Simulation summary

According to mBEEF, tetragonal YAu3P in No. 99 (remark: doubtful: it relaxed to a cell whose proportions differ from the given one's by over 8%) has a calculated bandgap energy of 0.00 eV.
At the vdW-DF2 level, hexagonal NiPdP in No. 189 shows a heat of formation of -0.07 eV per atom.